First-principles data

* C16H13Br2ClN2O3 (P21): r2SCAN+rVV10 shifted to the HSE06 gap refractive index nb at 589 nm 1.68, 589 nm refractive index along an indicatrix axis inclined at 43° to a 1.82, refractive index at 589 nm at 17° to the c axis 1.93
* Sc8AsP3Te3 (R-3m): r2SCAN mean atoms-in-molecules (AIM) charge on Sc 1.53 e, mean atoms-in-molecules (AIM) charge on As -1.80 e, mean atoms-in-molecules (AIM) charge on P -2.08 e, mean atoms-in-molecules (AIM) charge on Te -1.40 e
* RbInAl2Br8 (No. 148): r2SCAN+rVV10 4p-projected electron count per Rb site in the occupied bands 6.0, VBM-referenced center of mass of the occupied Rb 4p partial DOS -9.89 eV, 5s-projected electron count per In site in the occupied bands 2.0, VBM-referenced center of mass of the occupied In 5s partial DOS -1.90 eV, 5p-projected electron count per In site in the occupied bands 0.7, 3p-projected electron count per Al site in the occupied bands 1.6
* CaLaPt (No. 38): r2SCAN calculated band gap 0.00 eV
* La5Bi3 (No. 193): r2SCAN+rVV10 mean atoms-in-molecules (AIM) charge on La 1.05 e, mean atoms-in-molecules (AIM) charge on Bi -1.69 e
* ZrPdGa2 (P4/mmm): r2SCAN shortest Pd–Ga distance 2.87 Å, shortest Zr–Ga distance 2.87 Å
* C18H42N4O4 (No. 2): HSE06 calculated band gap 7.14 eV
* NbPtSi (No. 189): r2SCAN 4d-projected electron count per Nb site in the occupied bands 4.4, barycentre of the filled part of the Nb 4d band referenced to the Fermi energy -2.74 eV, 5d-projected electron count per Pt site in the occupied bands 8.9, barycentre of the filled part of the Pt 5d band referenced to the Fermi energy -4.75 eV, 3p-projected electron count per Si site in the occupied bands 2.9, barycentre of the filled part of the Si 3p band referenced to the Fermi energy -4.55 eV
* Na6AgBr8 (No. 225): r2SCAN+rVV10 average volume of sodium atoms by Bader partitioning 9.4 Å^3, average volume of silver atoms by Bader partitioning 18.1 Å^3, average volume of bromine atoms by Bader partitioning 40.3 Å^3
* MgCoSiO4 (No. 62): r2SCAN+U net magnetic moment μ 0.00 μB/atom
* MgFeRhPt (F-43m): r2SCAN on-site magnetic moment m_Fe 3.50 μB, on-site magnetic moment m_Rh 0.70 μB, on-site magnetic moment m_Pt 0.33 μB
* MnTi4S8 (P-3m1): r2SCAN+rVV10 on-site magnetic moment m_Mn 3.99 μB
* Ba2PbB2S6 (No. 12): r2SCAN+SOC spin-splitting energy ΔE (VB) 0.00 meV, k-linear spin-splitting coefficient of the valence band 0.00 eV Å, conduction band spin-splitting energy 0.00 meV, conduction-band spin-splitting constant α 0.00 eV Å
* Y4GeSiTe2 (No. 10): r2SCAN+rVV10 density of states at the Fermi level with spin-orbit coupling 0.11 per eV per atom
* Pt5GaSn (P4/mmm): r2SCAN Pt-5d N(EF) per eV per Pt atom 0.49, Ga-4s N(EF) per eV per Ga atom 0.096, Ga-4p N(EF) per eV per Ga atom 0.12, Sn-5s N(EF) per eV per Sn atom 0.021, Sn-5p N(EF) per eV per Sn atom 0.26
* Hf4AuC2S (P-6m2): r2SCAN ΔHf -1.13 eV atom⁻¹